Calculated properties

## FeAl6 (Cmcm, orthorhombic), As(Al) defect (site 3 of 3), on 1 of 24 sublattice sites
DFT (r2SCAN) results
substitution energy E_sub: 1.18 eV

## Ag2SnTe3 (Fdd2), Bi substituting for Te (site 1 of 3), 1 in 12
DFT (LDA) results
remark: doubtful: it includes the strain energy of another functional's geometry
substitution energy E_sub: 0.47 eV

## PdAl2 (Fm-3m, cubic), Ru(Al) defect, on 1 of 32 sublattice sites
optB88-vdW results
remark: doubtful: it includes the strain energy of another functional's geometry
substitution energy E_sub: 2.19 eV

## ilmenite CdSnO3 (R-3), Ca substituting for Sn, 1 in 8
MACE-MPA-0 (machine-learned potential) results
substitution energy E_sub: 0.37 eV

## Hf2V3Fe (R-3m, rhombohedral), Sc(Hf) defect, on 1 of 8 sublattice sites
optB88-vdW results
remark: doubtful: it includes the strain energy of another functional's geometry
substitution energy E_sub: 0.58 eV

## In5P2AsSb2 (F222, orthorhombic), Fe(In) defect (next to 4 Sb), on 1 of 15 sublattice sites
AM05 results
remark: doubtful: it includes the strain energy of another functional's geometry
substitution energy E_sub: 1.59 eV

## K3H2F (I4/mmm, tetragonal), Cl(F) defect, on 1 of 9 sublattice sites
SevenNet-l3i5+D3(BJ) (machine-learned potential) results
substitution energy E_sub: 1.71 eV

## ZrMoS4 (P-3m1, trigonal), N(S) defect (site 4 of 4), on 1 of 32 sublattice sites
DFT (LDA) results
remark: doubtful: it includes the strain energy of another functional's geometry
substitution energy E_sub: 1.88 eV

## NiAs-type SnCu (P63/mmc, hexagonal), Rh(Sn) defect, on 1 of 16 sublattice sites
DFT (r2SCAN) results
remark: doubtful
substitution energy E_sub: 1.24 eV

## PdCuZn2 (P4/mmm, tetragonal), Ag(Pd) defect, on 1 of 8 sublattice sites
PET-OMAD-S (machine-learned potential) results
substitution energy E_sub: 1.20 eV

## MgRuNi2C (P4/mmm), Fe substituting for Ru, 1 in 6
DFT (r2SCAN) results
substitution energy E_sub: 0.62 eV

## Mg2Ag2In (P4/mbm, tetragonal), Sn(In) defect, on 1 of 6 sublattice sites
r²SCAN+D3(BJ)-ATM results
substitution energy E_sub: 0.22 eV

## Ba2GaBi5 (I4mm, tetragonal), Al(Ga) defect, on 1 of 4 sublattice sites
hybrid DFT (HSE06) results
remark: doubtful
substitution energy E_sub: 0.23 eV

## Cd5HgS3Se3 (P3m1), Al substituting for Cd (site 1 of 5), 1 in 15
DFT-PBEsol results
remark: doubtful
substitution energy E_sub: -0.14 eV

## Mg2CdSe2Te (Cm), Tl substituting for Cd, 1 in 6
hybrid DFT (HSE06) results
remark: doubtful: it includes the strain energy of another functional's geometry
substitution energy E_sub: 1.55 eV

## Zr2RuZn (P4/mmm, tetragonal), Os(Ru) defect, on 1 of 8 sublattice sites
hybrid DFT (HSE06) results
substitution energy E_sub: 0.19 eV